silicon-I, Rh_i defect, charge +1, spin 1, about Td symmetry, nucleus: Si with 4 Si at 2.35 Å, 4.75 Å from the atom with the most spin, mean of 4 alike by PBEsol on HSE06 geometries (remark: not a gapped ground state in this method; the isotropic part lacks core polarization) -> isotropic ²⁹Si hyperfine coupling a 0.69 MHz, axial ²⁹Si hyperfine coupling b (A∥ = a + 2b) -0.02 MHz
4H-SiC (space group P63mc), C on Si's site next to Cl on C's site, 4H polytype, charge +2, spin 1/2, on the hexagonal site of Si and the quasi-cubic site of C, about Cs symmetry, nucleus: Si with 4 C at 1.87 to 1.92 Å, 2.8 Å from the atom with the most spin, mean of 2 alike by HSE06 (remark: the isotropic part lacks core polarization) -> isotropic ²⁹Si hyperfine coupling a -18.3 MHz, axial ²⁹Si hyperfine coupling b (A∥ = a + 2b) -1.62 MHz
β-silicon nitride (space group P63/m, hexagonal), Os_Si defect, charge +2, spin 1, about Cs symmetry, nucleus: Si with 4 N at 1.71 to 1.80 Å, 3.26 Å from the atom with the most spin, mean of 2 alike by HSE06 (remark: the ground state is unsure; the isotropic part lacks core polarization) -> isotropic ²⁹Si hyperfine coupling a -5.06 MHz, axial ²⁹Si hyperfine coupling b (A∥ = a + 2b) -1.16 MHz
low quartz (silicon dioxide), Na_i–S_O, charge 0, spin 1/2, about C1 symmetry, nucleus: Si with 3 O at 1.69 to 1.73 Å and 1 S at 2.24 Å, with the most spin by PBEsol on HSE06 geometries (remark: the isotropic part lacks core polarization) -> isotropic ²⁹Si hyperfine coupling a -1267 MHz, axial ²⁹Si hyperfine coupling b (A∥ = a + 2b) -39.4 MHz